The reaction Zn(C2H5)2(g) → ZnC2H5* + C2H5* (dissociative adsorption) at two atoms of one trimer (bare As and bare As) on clean InAs (111)B substrate with the (2×2) surface structure (1.92 nm² surface cell) was studied in r2SCAN+rVV10, where its Zn-As internuclear distance across the new bond in the optimized product structure equals 2.43 Å and its C-As internuclear distance across the new bond in the optimized product structure equals 1.98 Å.